Calculated properties

r²SCAN gives CaPdPO6 (space group P312) (on the lattice of BaPdPO6) an average nearest-neighbour interatomic distance of 1.854 Å and a ⟨d⟩ from the Ca site to its 6 NNs of 2.632 Å.
r²SCAN gives Ir2CoAl3 (space group #123) an E_form of -0.92 eV/atom.
GW (G₀W₀@HSE06) gives K3Zn2F7 (space group #139) a calculated minimum direct band gap of 10.39 eV and a median energy of optical excitations of 20.88 eV.
r²SCAN gives Zr27O49 (space group #156) (under biaxial strain of -0.8% in the (11-20) plane) an out-of-plane strain normal to (11-20) of 0.778 %.
evGW0@r2SCAN gives SbGa3Se4Te2 (space group Cm) (+1.6% uniaxial strain along [100]) a calculated minimum direct band gap of 2.049 eV.
MACE-MPA-0 (machine-learned potential) gives ZrTlAl2 (space group #123) a volume of 19.1 Å^3/atom.
GGA-PBEsol predicts that CuAu2Sb (space group Pmmm) (remark: doubtful) has an average DOS within approximately ±0.2 eV of the Fermi level of 0.383 states/eV per atom and a Fermi-surface average of v_F of 9.362 10⁵ m/s.
GGA-PBEsol gives CrFeIr2 (space group Pmmm) (+3% biaxial strain in the (001) plane, other dimensions held) (remark: doubtful) an average nearest-neighbour interatomic distance of 2.653 Å, a shortest Cr nearest-neighbour distance of 2.656 Å and a first-shell Cr bond distance (max.) of 2.729 Å.
GGA-PBEsol gives γ-trisilicon tetranitride (space group #227) (-0.8% uniaxial deformation along [110]) (remark: doubtful: the differences between the cells may be largely numerical noise or rounding) an average electron effective mass of 0.38 m_0. Measurements on Si3N4 (amorphous) find an electron mass of 0.5 m_e (film, approximate value).
r²SCAN predicts that Hf3Ru4N7 (space group C2/m) has a ρ of 11.60 g/cm3, an average nearest-neighbour interatomic distance of 2.106 Å, a lattice parameter a of 10.11 Å, a b of 3.241 Å, a lattice parameter c of 9.214 Å and a β (conventional cell) of 100.1 degrees.
r2SCAN+rVV10 gives Sn3HfSSe7 (space group #8) a ρ of 5.989 g/cm3, an average nearest-neighbour interatomic distance of 2.664 Å, a lattice parameter a of 25.55 Å, a b of 3.783 Å, a lattice parameter c of 6.615 Å and a β (conventional cell) of 103.9 degrees.
HSE12 predicts that GeH3Cl (space group Cmc21) has an average electron effective mass of 0.57 m_0.